gaseous Nb(O)HEt2⁻, doublet, rearranged, anion of: diethylhydridooxoniobium by ωB97X-D3(BJ) → Nb–O distance 1.727 angstrom, shortest Nb–H distance 1.877 angstrom, shortest Nb–C distance 2.224 angstrom
homogeneous gas-phase protolytic reaction between Nb(OH)Cl₄ and H₂O producing Nb(OH)₂Cl₃ and HCl by ωB97X-D3(BJ) → d(Nb–O) of the new bond in the first product 1.87 angstrom, first-product Mayer bond order for the newly created Nb–O bond 1.14, first product's Hirshfeld charge on niobium 0.85 e, newly formed H–Cl bond distance in product 2 1.28 angstrom, MBO(H–Cl) for the new bond in the second product 0.99